According to r²SCAN+rVV10, Ga₁₆Al₈As₄BiSb₁₉ [P3m1, trigonal] has a theoretical electronic gap between occupied and empty levels of 0.000 eV. According to r2SCAN, a neutral lithium interstitial (Liᵢ) in CsMnTe₂ [P1̄, triclinic] (supercell of 32 atoms) has a theoretical electronic gap between occupied and empty levels of 0.000 eV. At the DD-RSH-CAM level, Ru substituting for Nb in LaNbO4 [I41/a] (1 in 8) shows a theoretical electronic gap between occupied and empty levels of 3.506 eV, a total spin moment per cell of 1 μ_B and a maximum site-projected spin moment of 0.601 μ_B. At the vdW-DF3-opt2 level, Cd₃Zn₃Se₂Te₄ [P3m1, trigonal] shows a theoretical electronic gap between occupied and empty levels of 0.136 eV. According to GW (G0W0@r²SCAN), the neutral vanadium vacancy (Vac_V) in Ta₂VO₆ [C2/m, monoclinic] (supercell of 36 atoms) has a theoretical electronic gap between occupied and empty levels of 1.639 eV. According to HSE06, a neutral oxygen interstitial (Oᵢ) in Ru₃Te₈ [R3̄, rhombohedral] (supercell of 33 atoms) has a theoretical electronic gap between occupied and empty levels of 0.000 eV. According to r²SCAN+rVV10, a neutral Si vacancy (site 13 of 14) in SnGeSi14 [Cm] (48-atom cell) has a theoretical electronic gap between occupied and empty levels of 0.000 eV. According to r2SCAN, a substitutional indium impurity at the copper site (In_Cu) in stannite Cu₂HgSiTe₄ [I4̄2m, tetragonal] (1 out of 8) has a theoretical electronic gap between occupied and empty levels of 0.000 eV. At the MS-PBEl level, a neutral oxygen interstitial (Oᵢ) in In₇AlN₈ [P3m1, trigonal] (supercell of 48 atoms) shows a theoretical electronic gap between occupied and empty levels of 0.120 eV. At the PBEsol level, a substitutional iridium impurity at the zinc site (Ir_Zn) in chalcopyrite ZnGeAs₂ [I4̄2d, tetragonal] (1 out of 8) shows a theoretical electronic gap between occupied and empty levels of 0.000 eV. At the B1WC level, a neutral N vacancy (site 3 of 7) in InGa4Al2N7 [Cm] (42-atom cell) shows a theoretical electronic gap between occupied and empty levels of 0.000 eV. According to HISS, the neutral lanthanum vacancy (V_La) in LaInO₃ [P2₁/m, monoclinic] (supercell of 30 atoms) has a theoretical electronic gap between occupied and empty levels of 2.205 eV, a total spin moment per cell of 3 μ_B and a maximum site-projected spin moment of 0.837 μ_B. According to r²SCANh, the neutral arsenic vacancy (V_As) (site 1 of 5) in GaAl₆P₂As₅ [R3m, rhombohedral] (supercell of 42 atoms) has a theoretical electronic gap between occupied and empty levels of 0.000 eV. At the r²SCAN+D4 level, the neutral phosphorus vacancy (V_P) (site 1 of 7) in InGa₄Al₂P₇ [R3m, rhombohedral] (supercell of 42 atoms) shows a theoretical electronic gap between occupied and empty levels of 0.000 eV. At the HSE06 level, a substitutional zinc impurity at the indium site (Zn_In) (site 1 of 5) in In₅Ga₂AlN₈ [P3m1, trigonal] (1 out of 20) (remark: doubtful: a missing or small moment may come from starting with too little spin, or none) shows a theoretical electronic gap between occupied and empty levels of 0.000 eV. According to ωB97X, the neutral selenium vacancy (V_Se) (site 3 of 5) in Sn₃GeS₃Se₅ [P3m1, trigonal] (supercell of 48 atoms) (remark: doubtful: the run may have ended in a false, metastable or unconverged electronic or spin state) has a theoretical electronic gap between occupied and empty levels of 0.000 eV, a total spin moment per cell of 0.500 μ_B and a maximum site-projected spin moment of 0.051 μ_B. At the LDA level, Mo3VS6Se2 [P-6m2] (remark: doubtful: the moment doesn't fit the electron count, so bands are partly filled on this k-mesh) shows a theoretical electronic gap between occupied and empty levels of 0.000 eV. At the HSE06 level, a substitutional antimony impurity at the selenium site (Sb_Se) (site 6 of 6) in HfZrPtSe₆ [P3m1, trigonal] (1 out of 24) shows a theoretical electronic gap between occupied and empty levels of 0.000 eV. At the r²SCAN+D3(BJ)-ATM level, K₄Ru₂OCl₁₀ [I4/mmm, tetragonal] shows a theoretical electronic gap between occupied and empty levels of 0.893 eV. According to TASK, a substitutional phosphorus impurity at the oxygen site (P_O) (site 2 of 8) in ivsite (Na₃HS₂O₈) (1 out of 32) has a theoretical electronic gap between occupied and empty levels of 2.323 eV. At the SOGGA level, a substitutional arsenic impurity at the sulfur site (As_S) in Pb₄SnSSe₄ [R3m, rhombohedral] (1 out of 4) shows a theoretical electronic gap between occupied and empty levels of 0.000 eV. At the r²SCAN+rVV10 level, a substitutional platinum impurity at the zinc site (Pt_Zn) in kesterite Cu₂ZnSnS₄ (1 out of 4) (remark: doubtful: the moment doesn't fit the electron count, so bands are partly filled on this k-mesh) shows a theoretical electronic gap between occupied and empty levels of 0.000 eV. At the SG4 level, Pb₄SSe₂Te [P4/mmm, tetragonal] shows a theoretical electronic gap between occupied and empty levels of 0.037 eV. At the HSE06+D3(BJ) level, neutral interstitial zinc (Znᵢ) in ZnTe [P3̄m1, trigonal] (supercell of 36 atoms) shows a theoretical electronic gap between occupied and empty levels of 0.164 eV, a total spin moment per cell of 0.000 μ_B and a maximum site-projected spin moment of 0.000 μ_B. According to HSE06, Co substituting for Si (site 2 of 2) in α-SrSiO3 [C2/c] (1 in 6) has a theoretical electronic gap between occupied and empty levels of 2.575 eV, a total spin moment per cell of 3 μ_B and a maximum site-projected spin moment of 2.170 μ_B. According to HSE06, the neutral germanium vacancy (V_Ge) (site 4 of 7) in Ge₁₁Si [R3, rhombohedral] (supercell of 48 atoms) has a theoretical electronic gap between occupied and empty levels of 0.000 eV. According to HSE06, a neutral F interstitial in NiRhF6 [P312] (24-atom cell) has a theoretical electronic gap between occupied and empty levels of 1.960 eV, a total spin moment per cell of 8 μ_B and a maximum site-projected spin moment of 1.794 μ_B. At the HSE06 level, a neutral Ga-on-Sb antisite (site 1 of 3) in Ga3Al3As2Sb4 [Pmm2] (24-atom cell) shows a theoretical electronic gap between occupied and empty levels of 0.000 eV. At the PBEsol level, the neutral actinium vacancy (V_Ac) in AcAuAsH [P3m1, trigonal] (supercell of 32 atoms) shows a theoretical electronic gap between occupied and empty levels of 0.000 eV. According to OFR2, a substitutional platinum impurity at the mercury site (Pt_Hg) in β-HgS [F4̄3m, cubic] (1 out of 16) (remark: doubtful: the moment doesn't fit the electron count, so bands are partly filled on this k-mesh) has a theoretical electronic gap between occupied and empty levels of 0.000 eV. At the r²SCANh level, a substitutional arsenic impurity at the antimony site (As_Sb) (next to 3 Ga and 1 In) in InGa₃PSb₃ [P1, triclinic] (1 out of 12) (remark: doubtful) shows a theoretical electronic gap between occupied and empty levels of 0.056 eV. According to HSE06, a substitutional tungsten impurity at the tantalum site (W_Ta) in TaVO₅ [P4/n, tetragonal] (1 out of 4) has a theoretical electronic gap between occupied and empty levels of 0.000 eV.